First-principles data

SrScAgSeTe2 (010) surface (space group Cmcm), film thickness 14.1 Å / r2SCAN / surface energy σ: 0.63 J/m²
LaO2 (space group C2/m), (010) surface, 4.1 Å film / PBEsol / surface energy σ: 0.90 J/m²
GaSnBi (110) surface (space group I4mm), film thickness 12.2 Å / PBEsol / surface energy σ: 0.46 J/m²
TiRuAgAl (100) surface (space group I-4m2), film thickness 3.7 Å / PBEsol / surface energy σ: 1.65 J/m²
Fe6Pt5Ni (001) surface (space group Immm), film thickness 16.9 Å / r2SCAN / surface energy σ: 2.22 J/m²
RhPt (001) surface (space group P4/nmm), film thickness 7.7 Å / PBEsol / surface energy σ: 2.00 J/m²
ScNi3Ga2 (10-10) surface (space group P6_3/mmc), film thickness 10.5 Å / r2SCAN / surface energy σ: 2.03 J/m²
YSc2Al6 (10-10) surface (space group P6/mmm), film thickness 13.4 Å / SG4 (remark: doubtful: it includes the strain energy of another functional's geometry) / surface energy σ: 1.47 J/m²